GGA-PBE run on InAl₂P₃ in #25, +3% [010] uniaxial strain, lateral dimensions fixed finished: energy difference ΔE with respect to the unstrained lattice = 8.370 meV atom⁻¹, uniaxial stress (+ tensile, − compressive) = 3.902 GPa
GFN1-xTB (tight binding) run on In₃GaN₃As in #156, [0001]–[11-20] shear strain: +4.5% finished: energy difference ΔE with respect to the unstrained lattice = 1.622 meV atom⁻¹, τ = 0.655 GPa
GGA-PBE run on La₂ScAlO₆ in #148, biaxially strained by -0.8% in the (0001) plane finished: energy difference ΔE with respect to the unstrained lattice = 1.841 meV atom⁻¹, average in-plane stress (σxx + σyy)/2 (tensile > 0) = -2.900 GPa
PET-OMAD-S (machine-learned potential) run on Pb₂SO₅ in #12, biaxially strained by +2% in the (001) plane finished: energy difference ΔE with respect to the unstrained lattice = 3.331 meV atom⁻¹, average in-plane stress (σxx + σyy)/2 (tensile > 0) = 1.623 GPa